Calculated properties

Crystal, Symmetry, Theory, Result
Ba2Si, Pnma, DFT-r2SCAN, mean on site force constant (Ba) 45 N/m; mean on site force constant (Si) 50 N/m
BaHg2O2Cl2, P4/mbm, DFT-r2SCAN, mean on site force constant (Ba) 72 N/m; mean on site force constant (Hg) 187 N/m; mean on site force constant (O) 166 N/m; mean on site force constant (Cl) 38 N/m